PBEsol with a finer k-mesh on r2SCAN+rVV10 geometries predicts that an orthorhombic (Pca2_1) Hf0.5Zr0.5O2(001) ferroelectric capacitor with W(110) electrodes at zero bias (8 cation planes thick, ordered alloy, bcc W strained to fit the film, abrupt single-domain model, polarization counted from cubic fluorite, with 1/2 N added for each outermost cation at its top interface, at the top electrode) (remark: the same calculation in r2SCAN+rVV10 missed its lab check; includes any change in the interface's bonding) has an electron barrier with polarization pointing away from the electrode minus that with it pointing toward the electrode of -0.06 eV.